First-principles data

According to DFT (r2SCAN), HfIrZn (Pnma, orthorhombic) has a density of 14.38 g/cm³, an energy above competing phases of 99 meV/atom, a cohesive energy of 5.71 eV/atom and a states at Fermi level of 0.35 per eV per atom.
According to DFT (r2SCAN), MgZnSi$_{2}$P$_{4}$ (I$\bar{4}$, tetragonal) has a density of 2.81 g/cm³, an energy above competing phases of 16 meV/atom and a cohesive energy of 3.71 eV/atom.
According to DFT (r2SCAN), Ba2PtH6 (Cmce) has a density of 6.07 g/cm³, an energy above competing phases of -21 meV/atom and a cohesive energy of 3.31 eV/atom.
In experiments on CuFeO2 (R-3m), the density is 5.52 g/cm³ (delafossite, calculated from cell of artificial material, X-ray density). According to r2SCAN+U+rVV10, delafossite CuFeO$_{2}$ has a density of 5.54 g/cm³ and an energy above competing phases of 10 meV/atom.
At the DFT (r2SCAN) level, Dy2CuGe4O12 (P-1) shows a density of 5.78 g/cm³ and an energy above competing phases of 24 meV/atom.
At the DFT (r2SCAN) level, BaCr$_{2}$As$_{2}$ (I4/mmm, tetragonal) shows a density of 5.75 g/cm³, an energy above competing phases of -62 meV/atom, a cohesive energy of 3.69 eV/atom and a states at Fermi level of 0.56 per eV per atom.
According to DFT (r2SCAN), ZrMnSi (Pnma, orthorhombic) has a density of 6.10 g/cm³ and a cohesive energy of 5.23 eV/atom.
According to DFT (r2SCAN), Ti$_{2}$GeN (P6$_{3}$/mmc, hexagonal) has a density of 5.94 g/cm³, an energy above competing phases of 24 meV/atom, a cohesive energy of 5.81 eV/atom and a states at Fermi level of 0.50 per eV per atom.
At the DFT (r2SCAN) level, Y$_{3}$AlO$_{6}$ (Cmc2$_{1}$, orthorhombic) shows a density of 4.96 g/cm³, an energy above competing phases of 15 meV/atom and a cohesive energy of 7.04 eV/atom.
At the DFT (r2SCAN) level, beta-TiCu$_{3}$ shows a density of 7.86 g/cm³, an energy above competing phases of 7 meV/atom, a cohesive energy of 4.19 eV/atom and a states at Fermi level of 0.64 per eV per atom.
At the DFT (r2SCAN) level, NiAs-type TiSb (no spin) shows a density of 6.39 g/cm³, a cohesive energy of 4.18 eV/atom and a states at Fermi level of 0.829 per eV per atom.
At the DFT (r2SCAN) level, α-BaZn$_{2}$As$_{2}$ (Pnma, orthorhombic) shows a density of 5.99 g/cm³, an energy above competing phases of -113 meV/atom and a cohesive energy of 2.98 eV/atom.
At the r2SCAN+U level, Na$_{2}$LiMg(CO$_{3}$)(PO$_{4}$) (P2$_{1}$/m, monoclinic) shows a density of 2.66 g/cm³.
At the DFT (PBEsol) level, AuGa (Pnma, orthorhombic) shows a density of 12.74 g/cm³, an energy above competing phases of -31 meV/atom and a states at Fermi level of 0.25 per eV per atom.
Experiment gives SnTe (Fm-3m) a density of 6.45 g/cm³ (cubic) and a cohesive energy of 568 kJ/mol (heats of formation). At the r2SCAN+rVV10 level, rock-salt SnTe shows a density of 6.46 g/cm³, a cohesive energy of 3.27 eV/atom and a states at Fermi level of 0.002 per eV per atom.
At the r2SCAN+rVV10 level, NaLiZnTe$_{2}$ (P2/m, monoclinic) shows a density of 4.51 g/cm³, an energy above competing phases of 6 meV/atom and a cohesive energy of 2.80 eV/atom.
According to DFT (r2SCAN), BaTe$_{2}$O$_{6}$ (Cmcm, orthorhombic) has a density of 6.12 g/cm³, an energy above competing phases of -21 meV/atom and a cohesive energy of 4.30 eV/atom.
At the r2SCAN+rVV10 level, Sb$_{2}$TeBr (R$\bar{3}$m, rhombohedral) shows a density of 5.54 g/cm³, an energy above competing phases of 29 meV/atom and a cohesive energy of 2.66 eV/atom.
According to r2SCAN+rVV10, Hg$_{3}$In$_{2}$S$_{6}$ (R3, rhombohedral) has a density of 6.01 g/cm³, an energy above competing phases of 66 meV/atom and a cohesive energy of 2.80 eV/atom.
At the DFT (r2SCAN) level, Ba$_{3}$Sn$_{2}$ (P4/mbm, tetragonal) shows a density of 4.99 g/cm³, an energy above competing phases of 93 meV/atom, a cohesive energy of 3.22 eV/atom and a states at Fermi level of 1.00 per eV per atom.
According to DFT (r2SCAN), BaCaCoN2 (P4/nmm) has a density of 4.62 g/cm³, an energy above competing phases of 82 meV/atom and a cohesive energy of 4.30 eV/atom.
As measured, Al2Se3 (Cc) has a density of 3.91 g/cm³ (monoclinic). As measured, Al2Se3 (phase not stated) has a cohesive energy of 3.93 eV per atom (heats of formation). According to DFT (r2SCAN), Al2Se3 (Cc) has a density of 3.81 g/cm³, an energy above competing phases of -44 meV/atom and a cohesive energy of 3.96 eV/atom.
According to DFT (r2SCAN), Li$_{6}$Sn$_{2}$O$_{7}$ (C2/c, monoclinic) has a density of 4.34 g/cm³, an energy above competing phases of 3 meV/atom and a cohesive energy of 4.42 eV/atom.
Experiment gives Nd2S3 (Pnma) a density of 5.46 g/cm³ (orthorhombic, 298 K). According to HSE06+D3, orthorhombic Nd$_{2}$S$_{3}$ has a density of 5.63 g/cm³ and an energy above competing phases of -88 meV/atom.